DFT results

LDA on r²SCAN geometries gives the inclusion of four hexagonally stacked layers on (111) in BP (space group F-43m) (both faces together) a potential energy offset for electrons across the fault, cation-face side minus anion-face side of -0.210 eV.